DFT results

hybrid DFT (HSE06) predicts that a Zr self-interstitial (Zr_i) in baddeleyite (ZrO2) (charge +1, spin 1/2, about C1 symmetry, nucleus: Zr with 7 O at 2.05 to 2.28 Å, 5.32 Å from the atom with the most spin) (remark: not checked against measurements) has a quadrupolar coupling constant of ⁹¹Zr of -27.5 MHz and a η_EFG of 0.25.